* intermetallic Fe2Pd7 (Fmmm, no. 69), spins alternating (100) planes: DFT-PBEsol net magnetic moment μ 0.0 Bohr magnetons per atom
* intermetallic Fe2AgMg3 (P4/mmm, no. 123): EAM (force field) shear modulus (VRH average) 35.30 GPa, Young's modulus E in the Hill approximation 94.56 GPa, elastic modulus C11 168.8 GPa, elastic modulus C12 51.05 GPa, elastic modulus C13 80.95 GPa, elastic modulus C33 122.2 GPa
* Co2C (Pbcn): DFT-PBEsol theoretical E_gap 0.0 eV
* Nb2CSe2 (P-3m1): rVV10 cell volume per atom 18 Å³ per atom
* Hf3Pt2NiSi3 (hafnium platinum nickel silicide) (P3m1, no. 156): PET-OMat-S (machine-learned potential) (remark: without LO-TO splitting) maximum zone-center phonon frequency (no LO-TO splitting) 302 cm⁻¹
* BaK2MnO8V2 (P-3m1, no. 164), +2% biaxial strain in the (11-20) plane: DFT-HSE06 net magnetic moment μ 0.4 Bohr magnetons per atom
* CTe2 (Pbcn), at 1 GPa: rVV10 (remark: doubtful: the gap is so narrow that the bands may be inverted) hole effective mass (harmonic mean over directions) 0.215 mₑ
* Pb6CdSnSe8 (P2/m), -0.5% uniaxial strain along [100]: DFT-HSE06 length of lattice vector a 7.438 angstrom, lattice parameter b 4.314 angstrom, unit cell dimension c 14.29 angstrom, D_calc 7.744 g/cc, avg. NN distance r_NN 2.987 angstrom, shortest bond length from Se to its first coordination sphere 2.908 angstrom
* MoNi8 (I4/mmm): DFT-r2SCAN density of states N(E) averaged over approximately E_F ± 0.2 eV 1.199 states/eV per atom
* rocksalt indium(III) arsenide (Fm-3m, no. 225): DFT-PBEsol density of states N(E) averaged over approximately E_F ± 0.2 eV 0.566 states/eV per atom, average Fermi velocity 8.433 10⁵ m/s
* Fe5Pt4 (I4/mmm), spins ferromagnetic: DFT-PBEsol length of lattice vector a 7.979 angstrom, unit cell dimension c 3.726 angstrom, D_calc 14.83 g/cc, avg. NN distance r_NN 2.577 angstrom
* omega-phase titanium, +0.5% uniaxial strain along [0001]: MEAM (force field) total energy per atom referenced to zero strain 0.071 meV atom⁻¹, uniaxial stress σ (positive in tension) 0.294 GPa
* intermetallic AuAgNi2In (R3m, no. 160): MACE-MPA-0 (machine-learned potential) cell volume per atom 16 Å³ per atom
* intermetallic NbPt2Al3 (P4/mmm, no. 123): DFT-HSE06 formation energy from the elements -0.9 eV atom⁻¹
* intermetallic NiCuSn2 (P21/m, no. 11): DFT-HSE06 cell volume per atom 17 Å³ per atom
* LiMgPtAs (lithium magnesium platinum arsenide) (F-43m, no. 216): DFT-HSE06 formation energy from the elements -0.7 eV atom⁻¹
* yttrium zirconate pyrochlore, +3.6% uniaxial strain along [001]: DFT-HSE06 cell volume per atom 13 Å³ per atom
* Ag2CdSe2SiTe2 (Fmm2, no. 42): DFT-r2SCAN cell volume per atom 29 Å³ per atom
* Lu2CoCuO6 (lutetium cobalt copper oxide) (R-3, no. 148): DFT-r2SCAN formation energy from the elements -2.4 eV atom⁻¹
* AsTeU (P4/nmm, no. 129), +3% biaxial strain in the (001) plane: DFT (LDA) density of states N(E) averaged over approximately E_F ± 0.2 eV 2.961 states/eV per atom, spin polarization near the Fermi level 87.12 %, largest atomic spin magnetic moment 1.957 Bohr magnetons; vs observed: unstrained AsTeU (UGeTe type, I4/mmm): ordered moment 1.6 μB (for U)
* Hf6Bi2As (hafnium bismuth arsenide) (P-62m, no. 189): DFT-r2SCAN bulk modulus B_0 117 GPa
* Mo3NbSe7Te (P3m1, no. 156), -2% biaxial strain in the (0001) plane: PBEsol+DMFT theoretical E_gap 0.0 eV
* GaInSSe (Pmn21, no. 31), +2% biaxial strain in the (001) plane: HSE06@PBE theoretical E_gap 2.1 eV
* C2H5NO2 (P21, no. 4), at 4 GPa: r2SCAN+D3(BJ) enthalpy relative to the P31 phase -0.490 meV atom⁻¹